DFT results

With r²SCAN, we obtain for Y4AlS3 [Cmmm] an unscreened plasma frequency of 3.50 eV, a Fermi-surface rms average of v<sub>F</sub> of 5.34 ×10⁵ m/s, a ρ·λ of 23.1 ×10⁻¹⁶ Ω m², a lowest plasma frequency ω<sub>p</sub> of 2.88 eV, a ħω_p (max) of 4.01 eV and a ρλ product along the best axis of 19.0 ×10⁻¹⁶ Ω m².

With r²SCAN, we obtain for Pd<sub>2</sub>Zr<sub>3</sub> [P4/mbm] an unscreened plasma frequency of 2.54 eV, a Fermi-surface rms average of v<sub>F</sub> of 2.29 ×10⁵ m/s, a ρ·λ of 19.5 ×10⁻¹⁶ Ω m², a lowest plasma frequency ω<sub>p</sub> of 2.28 eV, a ħω_p (max) of 2.99 eV and a ρλ product along the best axis of 14.0 ×10⁻¹⁶ Ω m².

With r²SCAN, we obtain for OsY<sub>2</sub>Li [Fm-3m] an unscreened plasma frequency of 4.46 eV, a Fermi-surface rms average of v<sub>F</sub> of 4.99 ×10⁵ m/s and a ρ·λ of 12.6 ×10⁻¹⁶ Ω m².

With r²SCAN, we obtain for In<sub>3</sub>PdRu<sub>2</sub>Sc<sub>3</sub> [P-62m] an unscreened plasma frequency of 3.30 eV, a Fermi-surface rms average of v<sub>F</sub> of 3.00 ×10⁵ m/s, a ρ·λ of 15.7 ×10⁻¹⁶ Ω m², a lowest plasma frequency ω<sub>p</sub> of 2.93 eV, a ħω_p (max) of 3.93 eV and a ρλ product along the best axis of 12.2 ×10⁻¹⁶ Ω m².

With r²SCAN, we obtain for BiNiZr<sub>3</sub> [P2<sub>1</sub>/m] an unscreened plasma frequency of 2.25 eV, a Fermi-surface rms average of v<sub>F</sub> of 2.68 ×10⁵ m/s, a ρ·λ of 27.6 ×10⁻¹⁶ Ω m², a lowest plasma frequency ω<sub>p</sub> of 1.64 eV, a ħω_p (max) of 2.92 eV and a ρλ product along the best axis of 17.1 ×10⁻¹⁶ Ω m².

With r²SCAN, we obtain for CuRu<sub>2</sub>Y<sub>4</sub> [R-3m] an unscreened plasma frequency of 3.21 eV, a Fermi-surface rms average of v<sub>F</sub> of 4.24 ×10⁵ m/s, a ρ·λ of 20.9 ×10⁻¹⁶ Ω m², a lowest plasma frequency ω<sub>p</sub> of 2.85 eV, a ħω_p (max) of 3.37 eV and a ρλ product along the best axis of 19.1 ×10⁻¹⁶ Ω m².

With r²SCAN, we obtain for Al<sub>4</sub>Ta<sub>11</sub> [P2/m] an unscreened plasma frequency of 1.87 eV, a Fermi-surface rms average of v<sub>F</sub> of 1.91 ×10⁵ m/s, a ρ·λ of 29.1 ×10⁻¹⁶ Ω m², a lowest plasma frequency ω<sub>p</sub> of 1.76 eV, a ħω_p (max) of 1.95 eV and a ρλ product along the best axis of 27.9 ×10⁻¹⁶ Ω m².

Calculations on ordered Hf<sub>0.75</sub>Zr<sub>0.25</sub>Si [Pm] with r²SCAN yield an unscreened plasma frequency of 2.86 eV, a Fermi-surface rms average of v<sub>F</sub> of 5.23 ×10⁵ m/s, a ρ·λ of 32.6 ×10⁻¹⁶ Ω m², a lowest plasma frequency ω<sub>p</sub> of 2.78 eV, a ħω_p (max) of 2.94 eV and a ρλ product along the best axis of 30.0 ×10⁻¹⁶ Ω m².

Calculations on Ga<sub>5</sub>Rh<sub>6</sub>Hf [Cmmm] with r²SCAN yield an unscreened plasma frequency of 3.86 eV, a Fermi-surface rms average of v<sub>F</sub> of 5.54 ×10⁵ m/s, a ρ·λ of 18.9 ×10⁻¹⁶ Ω m², a lowest plasma frequency ω<sub>p</sub> of 2.92 eV, a ħω_p (max) of 5.04 eV and a ρλ product along the best axis of 10.7 ×10⁻¹⁶ Ω m².

With r²SCAN, we obtain for PtIrVTa [Pmmm] an unscreened plasma frequency of 4.61 eV, a Fermi-surface rms average of v<sub>F</sub> of 4.94 ×10⁵ m/s, a ρ·λ of 12.6 ×10⁻¹⁶ Ω m², a lowest plasma frequency ω<sub>p</sub> of 4.31 eV, a ħω_p (max) of 5.05 eV and a ρλ product along the best axis of 11.1 ×10⁻¹⁶ Ω m².

With r²SCAN, we obtain for ordered YGa<sub>0.5</sub>Al<sub>0.5</sub> [P2<sub>1</sub>/m] an unscreened plasma frequency of 2.96 eV, a Fermi-surface rms average of v<sub>F</sub> of 3.75 ×10⁵ m/s, a ρ·λ of 22.3 ×10⁻¹⁶ Ω m², a lowest plasma frequency ω<sub>p</sub> of 2.37 eV, a ħω_p (max) of 3.46 eV and a ρλ product along the best axis of 16.5 ×10⁻¹⁶ Ω m².

Calculations on Ca8Ir2Sn [C2] with r²SCAN yield an unscreened plasma frequency of 1.88 eV, a Fermi-surface rms average of v<sub>F</sub> of 2.85 ×10⁵ m/s, a ρ·λ of 43.4 ×10⁻¹⁶ Ω m², a lowest plasma frequency ω<sub>p</sub> of 1.53 eV, a ħω_p (max) of 2.22 eV and a ρλ product along the best axis of 32.5 ×10⁻¹⁶ Ω m².